Within GGA-PBEsol, tetragonal V2LaSi2C (P4/mmm, no. 123) is found to have a second-order elastic constant C33 of 267.8 GPa, a second-order elastic constant C44 of 115.9 GPa, a Poisson's ratio (Hill) of 0.210, a polycrystalline P-wave velocity of 7.437 km s⁻¹, a S-wave velocity of the polycrystalline material of 4.505 km s⁻¹ and a θD from elastic constants of 600.4 K. tetragonal KLi2NaI4 (I-42m, no. 121) was studied in GGA-PBEsol, where its second-order elastic constant C33 equals 15.36 GPa, its second-order elastic constant C44 equals 0.40 GPa and its Poisson's ratio (Hill) equals 0.458.